{"compound": "YSbBr6", "space_group": "P-31m", "method": "the Bethe-Salpeter equation (on r2SCAN's bands)", "BSE binding energy of the lowest singlet exciton [eV]": 0.735, "E(first bright exciton) − E(S_1) [meV]": 0.000, "total oscillator strength of the first bright excitonic transition [per nm³]": 0.75, "first bright exciton's oscillator strength in its most strongly absorbed polarisation [per nm³]": 1.1, "ΔE_ST [meV]": 601.9}
{"compound": "silver magnesium indium iodide (AgMgInI6)", "space_group": "R3", "method": "r2SCAN+rVV10", "volume [Å3/atom]": 35.2}
{"compound": "potassium bismuth titanium oxide (KBiTi2O6)", "space_group": "C2/m", "method": "HSE06 hybrid DFT", "calculated direct band gap [eV]": 3.35, "crystal density [g/cm^3]": 4.32, "lab value": "K0.5Bi0.5TiO3 (alloy, P4mm): optical gap = 3.01 eV (ceramic, direct-gap Tauc plot, UV-visible Tauc plot); K0.5Bi0.5TiO3 (alloy, tetragonal, P4mm): density = 5.77 g/cm³ (ceramic, 298 K, X-ray density, powder XRD Rietveld)"}
{"compound": "Ba4ThTi3O12", "space_group": "R3m", "method": "GGA-PBEsol", "crystal density [g/cm^3]": 6.49}